Calculated properties

Compound	Space group	Method	R at λ = 450 nm [%]	R at λ = 550 nm [%]	R at λ = 633 nm [%]	R at λ = 650 nm [%]
Sc3Ag2Zn9	Immm	r²SCAN	48	58	65	66
Pt5Ge2	C2/c	r²SCAN	52	57	59	59
La4SnPS2	P2/m	r²SCAN+rVV10	32	29	30	30
Ca2PtAu3Al4	P-4m2	r²SCAN	64	64	69	71
Cr2CoIr	P4/mmm	r²SCAN	63	60	56	56
VMnGa2	P4/mmm	r²SCAN	42	46	47	47
TaPtCuZn	F-43m	r²SCAN	47	59	53	53
Ca2NiIrZn	Imm2	r²SCAN	45	46	50	51
LiRu2B2	P4/mbm	r²SCAN	49	54	54	54
CaScMgIn	F-43m	r²SCAN	48	47	53	55
Ba2Au4BiSb3	P-4m2	r²SCAN+rVV10	49	50	49	49
Ag2Au8Zn3	Cmmm	r²SCAN	62	76	80	81
YPt2Al5	Immm	r²SCAN	62	60	57	58
Co2N	Pnnm	r²SCAN	56	60	62	62
LaCrC	P4/nmm	r²SCAN+rVV10	40	48	47	46
Ta3WMo4	P4/mmm	r²SCAN	52	51	56	58
CsNaN4	I41/amd	r²SCAN	1	43	57	58
Mg4RhIrGe2	P-6m2	r²SCAN	50	54	52	51
HfTiInC	P-6m2	r²SCAN	46	50	49	49
Ta3Ni4Si4	Immm	r²SCAN	47	48	47	48
YPt5	P6/mmm	r²SCAN	59	66	64	64
LaRh2Zn9	I41/amd	r²SCAN	56	59	61	62
Th6Cd7	Pbam	r²SCAN	72	72	72	73
La2Pt3CuP4	P-4m2	r²SCAN	45	40	41	41